r2SCAN gives Sc2PtAl (Pmm2) an interband ε2 (3 eV) of 12 and an interband ε2 (5 eV) of 10.
r2SCAN predicts that Cs<sub>4</sub>KPb<sub>3</sub>F<sub>12</sub> (Im-3m, #229) has a volume of 22 Å³/atom.
r2SCAN gives Na<sub>3</sub>NpV<sub>2</sub>Se<sub>6</sub> (C2/m, #12) a nearest neighbours (V–Se) of 2.64 Å, a nearest neighbours (Np–Se) of 2.82 Å and a nearest neighbours (Na–Se) of 2.89 Å.
r2SCAN predicts that K<sub>3</sub>MnCr<sub>2</sub>S<sub>6</sub> (C2/m, #12) has a volume of 21 Å³/atom.
r2SCAN predicts that Hf2MoAl (Fm-3m) has a unscreened plasma energy of free electrons of 3.67 eV, a lowest plasmon of 17.43 eV, a sunlight absorbed by an opaque piece of 45 %, a daylight through a 10 nm film of 25 % and a mean interband ε2 from 800 to 2500 nm of 28.
r2SCAN gives YSc<sub>2</sub>IrO<sub>8</sub> (Cmmm, #65) a mean Bader basin volume (Y) of 12.4 Å³, a mean Bader basin volume (Sc) of 8.6 Å³, a mean Bader basin volume (Ir) of 10.1 Å³ and a mean Bader basin volume (O) of 13.8 Å³.
r²SCAN+U gives CaLa2CoO6 (P21/c) an electrons per atom (filled shells, O 2p) of 4.9 and a band centre from the valence band top (filled shells, O 2p) of -1.89 eV.
r²SCAN+rVV10 gives RaGa<sub>2</sub>Br<sub>6</sub> (R3, #146) an electron density of states mass of 1.5 m_e, an effective density of conduction states at 300 K of 4.5e+19 per cm³, a distance to the next conduction band of 0.81 eV, a hole mass of 2.6 m_e, a hole density of states mass of 8.1 m_e and an effective density of valence states at 300 K of 5.8e+20 per cm³.
r²SCAN+rVV10 shifted to the HSE06 gap predicts that C15H11FO (P-1) has a refractive index at 589 nm (at 19° from b) of 1.58, a refractive index at 589 nm (at 17° from a) of 1.94 and a refractive index at 589 nm (at 26° from c) of 2.37.
r²SCAN+rVV10 gives GeAsTe<sub>3</sub> (P-31m, #162) an elastic constant (C11) of 77.5 GPa, an elastic constant (C12) of 23.5 GPa, an elastic constant (C13) of 14.0 GPa, an elastic constant (C33) of 27.9 GPa, an elastic constant (C44) of 8.3 GPa and an elastic constant (C15) of 5.0 GPa.
r2SCAN gives Ba<sub>2</sub>Au<sub>3</sub>Zn<sub>4</sub>Bi (P-4m2, #115) an absorption of a small sphere in water (400 to 700 nm) of 20 μm²/μm³ and an absorption of a small sphere in water (700 to 1350 nm) of 5.0 μm²/μm³.
r2SCAN predicts that Zr6PtSe2 (P-62m) has a permittivity at 633 nm (ε1) of -0.89 and a permittivity at 633 nm (ε2) of 25.
r²SCAN+SOC gives Ba5In4Te4Se7 (Imm2) a valence spin splitting of 0.00 meV, a valence spin splitting coefficient α of 0.08 eV Å, a conduction spin splitting of 0.00 meV and a conduction spin splitting coefficient α of 0.18 eV Å.
r2SCAN gives ZrCo<sub>2</sub> (P6<sub>3</sub>/mmc, #194) a magnetisation of 0.64 T and a spin polarisation at Fermi level of -37 %.
r2SCAN predicts that CaCuZnGe2 (I-4m2) (remark: metallic, and in good metals electrons carry most of the heat) has an electronic thermal conductivity by Wiedemann Franz at 300 K of 69 W/(m K), a bulk over shear modulus of 1.66, a longitudinal sound speed of 4.92 km/s, a transverse sound speed of 2.85 km/s, a mean sound speed of 3.16 km/s, a Debye temperature of 359 K and a minimum lattice thermal conductivity of 0.86 W/(m K).
r²SCAN+rVV10 gives MnNb2Se6 (C2/m) a log moment slope with log volume of 0.20 and a hydrostatic bulk modulus of 31.3 GPa.